Simulation summary

r2SCAN gives Ta$_{i}$ in β-Si$_{3}$N$_{4}$ (net spin moment: 1 μB for charge 0, 0 μB for charge -1, metastable defect configuration for charge -1) (remark: one charge is never the lowest (negative U); such energies were too low in their lab check) a vertical photoionization energy (electron release from charge -1) of 0.95 eV, a vertical emission energy if radiative (hole capture at charge -1) of 4.04 eV and a vertical photoionization energy (hole release from charge 0) of 4.95 eV.
HSE06 predicts that Ta on Ga's site in β-Ga2O3 (C2/m) (on the Ga site with 6 O neighbours at a mean 2.00 Å, net spin 0 μB at charge +2 and 1 μB at charge +1) (remark: such energies were too low in their lab check) has a vertical photoionization energy (electron release from charge +1) of 1.42 eV.
HISS predicts that N on O's site next to N on O's site in monoclinic HfO2 (P21/c) (on the O site with 4 Hf neighbours at a mean 2.20 Å and the O site with 4 Hf neighbours at a mean 2.20 Å, net spin 0 μB at charge 0 and 1 μB at charge -1, in a metastable form at charge 0) (remark: one charge is never the lowest (negative U); a lower electronic state was found; such values missed their lab check) has a vertical photoionization energy (electron release from charge -1) of 5.86 eV.
HSE06 gives Hf$_{Al}$ in AlN (net spin moment: 0 μB for charge +1, 1 μB for charge 0) (remark: such energies were too low in their lab check) a vertical photoionization energy (electron release from charge 0) of 1.71 eV and a vertical emission energy if radiative (hole capture at charge 0) of 3.89 eV.
HSE06 gives Cu$_{La}$ in A-type La$_{2}$O$_{3}$ (net spin moment: 2 μB for charge +2, 1 μB for charge +1) (remark: it has rearranged away from the named sites; the same atoms are lower as another defect; the host also self-traps holes; such energies were too low in their lab check) a vertical photoionization energy (hole release from charge +2) of 1.65 eV.
r2SCAN predicts that the Zn$_{Ga}$-Li$_{Ga}$ associate in GaN (net spin moment: 1 μB for charge 0, 2 μB for charge -1, metastable defect configuration for charge -1) (remark: the spin is unsure; such energies were too low in their lab check) has a vertical photoionization energy (electron release from charge -1) of 1.08 eV and a vertical emission energy if radiative (hole capture at charge -1) of 1.28 eV.
HISS gives the H$_{i}$-S$_{C}$ associate in C (Fd$\bar{3}$m, no. 227) (net spin moment: 1 μB for charge 0, 0 μB for charge -1) (remark: such values missed their lab check) a vertical photoionization energy (electron release from charge -1) of 0.49 eV and a vertical emission energy if radiative (hole capture at charge -1) of 5.53 eV.
DD-r2SCAN gives Hf on Al's site in theta-Al2O3 (C2/m) (on the Al site with 6 O neighbours at a mean 1.93 Å, net spin 1 μB at charge 0 and 0 μB at charge -1) (remark: such values missed their lab check) a vertical photoionization energy (electron release from charge -1) of 3.26 eV and a vertical emission energy if radiative (hole capture at charge -1) of 5.39 eV.